DFT results

Compound, Case, Method, Remark, min E_seg vs. interstitial solute in bulk Ru (E_seg < 0: segregation favored) [eV]
hcp-Ru STGB (20-21)[1-210] with B solute, one solute atom per 0.72 nm², r2SCAN meta-GGA, this method missed its lab check, -1.56